DFT results

With transition-state theory on optB88-vdW//r2SCAN+rVV10, we obtain for the reaction EtI → C2H4* + I* + H* (in which further bonds part too; EtI = iodoethane) on bare Ru(0001) (1.01 nm² cell, gas at 10 Pa) (remark: r2SCAN+rVV10 missed its lab check on sticking probabilities; a lower path may exist; a structure isn't fully relaxed; its electronic state is in doubt; other bonds change too) a log10 of the reverse rate constant in s⁻¹ at 250 °C of -4.6.
Calculations on a freestanding rutile-type TiO$_2$ (P42/mnm) nanosheet with (100) faces and a thickness of 10 cation layers (clean surface) with r2SCAN+rVV10 (remark: not checked against measurements) yield a surface energy σ (mean of both faces) of 1.2 J/m² and an absolute electrostatic potential energy difference between the vacuum regions on either side of the slab of 0.03 eV.
With HSE06 on r2SCAN+rVV10 geometries, we obtain for antipolar orthorhombic (Pbca) HfO2 with Al on 6.25% of the cation sites and compensating vacancies on 1.56% of the O sites, with the dopants filling adjacent cation planes in turn, normal to the polar phase's b axis (Hf$_{30}$Al$_2$O$_{63}$ supercell, cell shape and volume relaxed to zero stress) (remark: not checked against measurements) a computed energy gap (counting any defect levels) of 5.4 eV.
With HSE06 on r2SCAN geometries, we obtain for an O atom (bonded to 3 In and 1 Zn; 3.82 Å from the defect) at interstitial H (charge -1; as a hydroxyl; nearest metals Zn at 2.1 Å, In at 2.5 Å, In at 2.5 Å, In at 2.6 Å and In at 3.2 Å) in indium zinc oxide (amorphous, 5 In per 1 Zn) (remark: such values missed their lab check; a learned potential made the glass; it may ionize in a larger cell; metals trap two of the electrons, and in HSE06 such forms are almost never as stable as charge +1) a C_Q(¹⁷O) of 3.80 MHz.
Calculations on the elementary step MoO(OH)Br$_2$* + H* → MoOBr$_2$* + H$_2$O* on hexagonal MoSi$_2$(10-11) with Si termination with harmonic transition-state theory on rev-vdW-DF2 (remark: this method missed its lab check on barriers; only an estimate, as no saddle converged) yield a log10(k$_f$/s⁻¹) at 200 °C, per site at unit coverages of 0.6, a log10(k$_f$/s⁻¹) at 300 °C, per site at unit coverages of 2.8, a log10(k$_f$/s⁻¹) at 400 °C, per site at unit coverages of 4.3 and a log10 of the backward rate constant in site⁻¹ s⁻¹ at 300 °C and unit coverages of 5.4.
With ωB97M-V//ωB97X-D3(BJ), we obtain for the gas-phase dissociation InMe2(iPr)⁺ → InMe(iPr)⁺ + CH3 (remark: not checked against measurements) a dissociation energy at 0 K of 1.15 eV.
Calculations on a P interstitial (P$_\text{i}$) in rock-salt MgO with DD-RSH-CAM (remark: this charge state isn't settled) yield a closest phosphorus–oxygen distance, charge state +5 of 1.51 angstrom, a closest phosphorus–oxygen distance, charge state +3 of 1.59 angstrom and a closest phosphorus–oxygen distance, charge state -1 of 1.62 angstrom.
Calculations on B diffusing interstitially in cubic intermetallic NiAl (Pm-3m, cubic) with PBEsol + harmonic transition-state theory on rescaled r2SCAN geometries and vibrations (remark: not checked against measurements; one hop wasn't confirmed by a DFT saddle, so a barrier may be higher; a lower path may have been missed; most of the impurity would be trapped at vacancies, so a measured diffusivity would be lower) yield a log₁₀ D (D in m²/s) at 100 °C of -9.2, a log₁₀ D (D in m²/s) at 400 °C of -8.3, a log₁₀ D (D in m²/s) at 800 °C of -7.9, an Arrhenius activation energy E$_a$ of diffusion at 400 °C of 0.14 eV and a log10 D$_0$ (D$_0$ in m²/s, T = 400 °C) of -7.3.